Calculations on a (20-21)-oriented hexagonal TbPd2Cu3 surface (space group P6/mmm, hexagonal) with r2SCAN meta-GGA yield a work function of 3.9 eV.
With r2SCAN meta-GGA, we obtain for monoclinic NiCo3O6 (space group P2/m, monoclinic) a theoretical band gap of 0.0 eV.
Calculations on a (170)-oriented orthorhombic LaMnSi2 surface (space group Cmcm, orthorhombic) with r2SCAN meta-GGA yield a γ_surf of 1.2 J/m2.
With HSE06 hybrid DFT, we obtain for La3Cu3Sb4 (space group I-43d) a ΔHf of -1.0 eV atom⁻¹.
With HSE06 hybrid DFT, we obtain for LiH2PO4 (space group Pna21) a theoretical Eg (direct) of 7.62 eV.
Calculations on rhombohedral CaMg3(CO3)4 (space group R-3, rhombohedral) with r2SCAN meta-GGA yield a bulk modulus B0 of 107 GPa.
Calculations on cubic Rh4Zn3Sn (space group Im-3m, cubic) (spin-orbit: if heavy) with Ziman's formula (on r2SCAN's electron-phonon coupling, with PBEsol's spin-orbit correction) yield a phonon-limited TCR at 300 K (r2SCAN, including any SOC correction) of 0.357 % per K.
With r2SCAN meta-GGA, we obtain for the (201) surface of LaMg4Ag2 (space group P42/mnm) a work function of 3.6 eV.
With a fit to the RPA's screening (on r2SCAN's bands), we obtain for tetragonal BeGeAs2 (space group I-42d, tetragonal) an inverse screening length μ of 1.23 Å⁻¹.
As measured, Ga2O3 (R-3c) has a smallest direct gap of 5.32 eV (corundum). With HSE06 hybrid DFT, we obtain for alpha-Ga2O3 (space group R-3c, rhombohedral) a theoretical Eg (direct) of 4.87 eV.
Calculations on tetragonal Mg2CdZnO4 (space group I-42m, tetragonal) with HSE06 hybrid DFT yield a theoretical band gap of 3.0 eV.
Calculations on ZrW7 (space group P4/mmm) with r2SCAN with the coupling to phonons yield a linear specific heat coefficient at the r2SCAN level of 9.13 mJ/(mol K²).
Calculations on orthorhombic Ca5In2Sb6 (space group Pbam, orthorhombic) with derived from AMSET without the carriers' screening of phonons (r2SCAN's bands fitted to HSE06's, with spin-orbit coupling), and from the phonons' Boltzmann equation (r2SCAN+rVV10) yield an n-type zT_max at 600 K with κ_lat extrapolated from 300 K of 0.669.
With r2SCAN meta-GGA, we obtain for the (110) surface of BeSiAsP (space group Cc) a γ_surf of 1.2 J/m2.
With r2SCAN meta-GGA, we obtain for orthorhombic Sc3GaS (space group Pnma, orthorhombic) (remark: the magnetic order is undecided) a maximum local magnetic moment of 0.13 μB, a saturation magnetic polarisation Js of 0.08 T and a modulus of the electron spin polarization P(EF) of 3 %.
Calculations on hexagonal ScZr3 (space group P6_3/mmc, hexagonal) with r2SCAN meta-GGA yield a r2SCAN superconducting coherence length in the clean limit of 564 nm, a defect-free London length λL with the r2SCAN functional of 74 nm, a product λ⟨ω²⟩ of EPC constant and mean square phonon frequency of 126.7 meV² and an α²F-weighted log-average phonon energy from r2SCAN of 15.3 meV.
With HSE06, with r2SCAN's spin-orbit correction, we obtain for orthorhombic MgCd2Se3 (space group Imm2, orthorhombic) a theoretical photodiode Eg of 2.06 eV.
Calculations on rhombohedral Li3FeF6 (space group R-3, rhombohedral) with HSE06 hybrid DFT yield a HSE06 maximum zone-center phonon frequency without the non-analytical term correction of 565 cm⁻¹, an integrated molar absorption coefficient of the strongest IR line at the HSE06 level of 608 km/mol per formula unit, a HSE06 total integrated infrared absorption intensity per unit volume of 31.32 km/mol per Å³ and a HSE06 intensity of the strongest IR band as a share of the total IR intensity of 18 %.
With strained cells' levels (r2SCAN, without spin-orbit coupling), we obtain for Ga2SiTe (space group I-42d) a deformation potential Ξ of the conduction band of 2.5 eV.
With r2SCAN meta-GGA, we obtain for monoclinic Ta6W5Ir (space group C2/m, monoclinic) an atomic volume of 17 Å³/atom.
Calculations on the (112) surface of Mg5SeS4 (space group I4/mmm) with r2SCAN meta-GGA yield a γ_surf of 0.5 J/m2.
Measurements on InAsTe (cubic) find a density of 6.1 g/cm³ (calculated from lattice parameter, X-ray diffraction). Calculations on orthorhombic InAsTe (space group Pnma, orthorhombic) with rev-vdW-DF2 yield a density of 5.81 g cm⁻³ and an energy above the lowest-energy combination of other phases of 54 meV atom⁻¹.
With evGW0 from r2SCAN, we obtain for tetragonal ZnCN2 (space group I-42d, tetragonal) a smallest direct gap from eigenvalue self-consistent GW0 of 6.37 eV.
With r2SCAN0, we obtain for TlBH4 (space group P42/nmc) a net magnetic moment μ of 0.0 μB per atom.